## cleavage of the IrHF2–F bond in gas-phase IrHF3
B2GP-PLYP-D3(BJ)//ωB97X-D3(BJ) results
remark: not checked against measurements
bond dissociation energy at 0 K: 2.77 eV

## the gas-phase dissociation SiMe3(OPh) → SiMe2(OPh) + CH3
PBE0-D3(BJ)//ωB97X-D3(BJ) results
remark: not checked against measurements
bond dissociation energy at 0 K: 3.83 eV

## cleavage of the GeFCl–Cl bond in gas-phase GeFCl2
r2SCAN-D4//ωB97X-D3(BJ) results
remark: not checked against measurements
bond dissociation energy at 0 K: 2.01 eV

## gas-phase dissociation BMe(PH3) → B(PH3) + CH3
r2SCAN-D4//ωB97X-D3(BJ) results
remark: not checked against measurements; a ground state's spin is unsure
bond dissociation energy at 0 K: 3.81 eV

## cleavage of the ZrCl3(C2H4)–Cl bond in gas-phase ZrCl4(C2H4)
ωB97M-V//ωB97X-D3(BJ) results
remark: not checked against measurements
bond dissociation energy at 0 K: 4.03 eV

## cleavage of the Se(NCO)–Cl bond in gas-phase SeCl(NCO)
PBE0-D3(BJ)//ωB97X-D3(BJ) results
remark: not checked against measurements
bond dissociation energy at 0 K: 2.52 eV

## bond scission in a free TiCl(OH)3 molecule to form TiCl(OH)2 and OH
PBE0-D3(BJ)//ωB97X-D3(BJ) results
remark: not checked against measurements
bond dissociation energy at 0 K: 4.33 eV

## gas-phase dissociation SiMe3I → SiMe3 + I
CCSD(T)//ωB97X-D3(BJ) results
remark: not checked against measurements
bond dissociation energy at 0 K: 3.47 eV

## bond scission in a free AgCl(C2H4) molecule to form AgCl and C2H4
ωB97M-V//ωB97X-D3(BJ) results
remark: not checked against measurements
bond dissociation energy at 0 K: 1.06 eV

## gas-phase dissociation c-C4H8 → C4H7 (SMILES [CH]1CCC1) + H, parent molecule: cyclobutane
ωB97M-V//ωB97X-D3(BJ) results
remark: not checked against measurements
bond dissociation energy at 0 K: 4.19 eV

## gas-phase dissociation GaCl2(OSiMe3) → GaCl(OSiMe3) + Cl
r2SCAN-D4//ωB97X-D3(BJ) results
remark: not checked against measurements
bond dissociation energy at 0 K: 4.19 eV

## cleavage of the CHF2CF–F bond in gas-phase CHF2CF2, parent molecule: 1,1,2,2-tetrafluoroethyl radical
PBE0-D3(BJ)//ωB97X-D3(BJ) results
remark: not checked against measurements
bond dissociation energy at 0 K: 5.01 eV